Simulation summary

r2SCAN gives the (110) surface plane of β-PtO2 (15.9 Å slab) an E_vac − EF of 7.02 eV.
r2SCAN gives a neutral Sc vacancy defect (site 2 of 3) in Sc2InN3 (Pmmm) (supercell size: 48 atoms) (remark: doubtful: the moment doesn't fit the electron count, so bands are partly filled on this k-mesh) a net spin magnetisation per cell of 2.268 μB and a maximum local spin moment of 0.372 μB.
r2SCAN predicts that MgSc2SnSi (Pmc2_1) has a mean bond length at the Si site for 9-fold coordination of 2.842 angstrom.
r2SCAN+SOC gives Mg2Sc3Pd3 (P63/mcm) an electronic DOS in a window of about ±0.4 eV centered on the Fermi energy of 0.717 states/eV per atom.
HSE06 predicts that GaPOS3 (P1) has an a of 5.316 angstrom, a b of 5.639 angstrom and a unit-cell edge length c of 5.729 angstrom.
PBEsol gives Ba6Sr2Mg (Cm) a heat of formation of 0.02 eV per atom.
r2SCAN predicts that the (010) surface plane of Cu2V2O7 (Fdd2) (5.1 Å slab) (remark: not the ground state) has a magnetization M of 0.18 μB/atom.
HSE06 predicts that the (001) surface plane of YZn2Ge2 (Cmcm) (6.0 Å slab) has an electronic DOS in a window of about ±0.2 eV centered on the Fermi energy of 0.447 states/eV per atom.
vdW-DF2 predicts that a Sn atom occupying an In lattice site in LaInAl (P31m) (1 out of 9) has an electronic DOS in a window of about ±0.4 eV centered on the Fermi energy of 0.629 states/eV per atom.
r2SCAN predicts that the (100) surface plane of K2TiF5 (Immm) (6.0 Å slab) has a valence band maximum below the vacuum level of 2.05 eV.
HSE06 gives a Pt atom occupying a Mo lattice site in 2H-MoS2 (1 out of 8) a calculated maximum gap around the Fermi energy of 0.737 eV and a calculated highest occupied to lowest unoccupied eigenvalue gap of 0.737 eV.
r2SCAN+SOC gives a Ta atom occupying a Nb lattice site (next to 6 Mo, 6 Nb and 2 W) in Nb5W2Mo5 (C2/m) (1 out of 15) an electronic DOS in a window of about ±0.4 eV centered on the Fermi energy of 0.585 states/eV per atom.
r2SCAN gives neutral antisite Si on the Sn sublattice (site 1 of 2) in SnSi5 (P3m1) (36-atom cell, Sn-rich growth conditions) a ΔEf of -0.85 eV.
vdW-DF3-opt2 predicts that the (11-20) surface plane of Ba2Pd6GaAs (R-3m) (9.9 Å slab) has an E_vac − EF of 4.18 eV.
PBEsol predicts that Ti2WGe2 (P4/mbm) has a C33 of 239.4 GPa, a C44 of 123.1 GPa, a ν_VRH of 0.273, a longitudinal sound velocity vl (polycrystalline) of 5.754 km s⁻¹, a transverse sound velocity vt of the polycrystalline aggregate of 3.214 km s⁻¹ and an elastic-constant Debye temperature TD of 430.2 K.
r2SCAN predicts that LaYGa2O6 (R32) (remark: doubtful: the cell and its end members may not have kept one structure) has a formation energy referenced to the R-3c phases of LaGaO3 and YGaO3 of 12.51 meV/atom.
PBEsol predicts that a Ta atom occupying a Zr lattice site in MgZrPtAg (F-43m) (1 out of 8) has a substitution energy of 1.31 eV.
rMS-RPBEl predicts that a film, in (11-20) orientation, of SrGeF (thickness t ≈ 8 Å (ordered-cell indices)) has a calculated Eg of 0.48 eV.
LDA gives NiF4 (P-1) a maximum local spin moment of 1.656 μB.
BEEF-vdW predicts that a neutral La vacancy in CaLaNi4In2 (Pmm2) (32-atom cell) has an electronic DOS in a window of about ±0.4 eV centered on the Fermi energy of 0.806 states/eV per atom.
r2SCAN+rVV10 predicts that the (110) surface plane of Ge2C (I4_1/amd) (14.7 Å slab) has an E_vac − EF of 5.16 eV.
PBEsol predicts that Sc2GaF9 (P-3m1) has a compression modulus of 104 GPa.
HSE06 predicts that a B atom occupying an In lattice site (site 2 of 2) in In2GaAl3As6 (P3m1) (1 out of 8) has a substitution energy of 1.53 eV.
r2SCAN gives the (11-20) surface of Sc5C (R-3m) (9.8 Å film) an electronic DOS in a window of about ±0.2 eV centered on the Fermi energy of 1.230 states/eV per atom.
HSE06 predicts that BaZn2AlGa4 (Immm) (remark: doubtful: it includes the strain energy of another functional's geometry) has a formation energy referenced to the Immm phases of BaZn2Al5 and BaZn2Ga5 of -7.898 meV/atom.
SevenNet-l3i5 (machine-learned potential) predicts that MgYPt2 (Fm-3m) has a longitudinal sound velocity vl (polycrystalline) of 3.523 km s⁻¹, a transverse sound velocity vt of the polycrystalline aggregate of 0.990 km s⁻¹ and an elastic-constant Debye temperature TD of 125.5 K.
PBEsol gives the (100) surface of Cs2UO4 (I4/mmm) (6.5 Å film) a valence band maximum below the vacuum level of 3.15 eV.
PET-OMat-S (machine-learned potential) predicts that Ir substituting for Pt (site 1 of 3) in BaPt2P3 (P21/c) (1 in 8) has a substitution energy of 0.48 eV.
PBEsol gives a neutral C vacancy defect in TiNbCSn (P-6m2) (32-atom cell, chemical potentials of the pure elements) (remark: doubtful) a ΔEf of 2.83 eV.
HSE06 gives the (11-20) surface plane of Al2B3P4As (R3m) (3.5 Å slab) a calculated Eg of 1.55 eV.
HSE03 predicts that the (110) surface plane of MnCo3B2 (Fmm2) (7.2 Å slab) has an electronic DOS in a window of about ±0.2 eV centered on the Fermi energy of 0.138 states/eV per atom, a spin polarization near the Fermi level of 43.95 % and a maximum local spin moment of 3.831 μB.
r2SCAN+rVV10 gives Mo3N2 (R-3m) a calculated Eg of 0.00 eV.